Calculated properties

compound & system & functional & remark & result \\
\hline
the aqueous cleavage of the Ge-Si bond of GeH2(SiH3)-SiH3 (a cluster model of SiGe) by water (helped by NH3) & 3 further explicit waters, etchant at 1 mol/L, direct path with no adduct & ωB97M-V/SMD//B3LYP-D4 & this method missed its lab check; no saddle was found, so a constrained structure stands in for it & Gibbs energy of the first transition state relative to the separated reactants (Ge-O forms, Ge-Si breaks and H transfer, 25 °C) 153.9 kJ/mol \\
gas-phase dissociative electron attachment e⁻ + Ni(EtCp)(OH) → Ni(EtCp) + OH⁻ & - & B2GP-PLYP-D3(BJ)//ωB97X-D3(BJ) & not checked against measurements & thermochemical threshold energy at 0 K 1.83 eV \\
gaseous Nb(O)H2⁺ & triplet, rearranged, cation of: dihydridooxoniobium & ωB97X-D3(BJ) & a ground state's spin is unsure & Hirshfeld charge on the Nb atom 1.10 e; Hirshfeld charge on the O atom -0.27 e; Hirshfeld charge on each H atom 0.09 e; Hirshfeld spin population on the Nb atom 1.98; Hirshfeld spin population on the O atom -0.07; Hirshfeld spin population on each H atom 0.04 \\
amorphous Ga2O3 & O atom (bonded to 3 Ga at 1.85 to 1.96 Å), defect-free, quenched sample 1 & DFT-r2SCAN & such values missed their lab check; a learned potential made the glass & quadrupole coupling C_Q of ¹⁷O 5.90 MHz; field-gradient asymmetry η 0.09 \\
isolated Li⁰–K⁰ atom pair & lowest-lying state found, measured from the free-atom dissociation limit & scalar-relativistic ωB97M-V & not checked against measurements & interaction energy (0.05 Å apart) 11633.2 eV; interaction energy (0.07 Å apart) 7421.5 eV; interaction energy (0.1 Å apart) 4421.1 eV; interaction energy (0.125 Å apart) 3125.1 eV; interaction energy (0.15 Å apart) 2327.1 eV; interaction energy (0.2 Å apart) 1432.3 eV \\
amorphous indium gallium oxide with an atomic In:Ga ratio of 3:1 & Ga atom (bonded to 4 O at 1.83 to 1.87 Å), defect-free, melt-quenched sample 1 & LAK on r²SCAN geometries & such values missed their lab check; a learned potential made the glass & quadrupole coupling C_Q of ⁷¹Ga 23.5 MHz \\
amorphous mixed oxide of indium, gallium and zinc in the atomic proportions 4:2:3 & O atom (bonded to 2 In, 1 Ga and 1 Zn; 2.79 Å from the defect) at interstitial H (charge +1; as a hydroxyl; nearest metals Ga at 2.3 Å, Zn at 2.4 Å, Ga at 2.8 Å, In at 3.1 Å and Zn at 3.2 Å) & HSE06 on r²SCAN geometries & such values missed their lab check; a learned potential made the glass; the sign means little, as η is near 1 & quadrupole coupling C_Q of ¹⁷O -3.37 MHz \\
α-AlF3(01-12) at its sixfold site & ligand transfer F* + BCl3 → Cl* + BFCl2, which hands Cl to a top Al atom (originally bonded to 6 F; already with 1 Cl in place of as many F), 1.92 nm² cell & HSE06-D3(BJ)//r²SCAN+rVV10 & not checked against measurements; the ligand ends on another atom & reaction energy (from the separated reactants to the separated products) -0.29 eV \\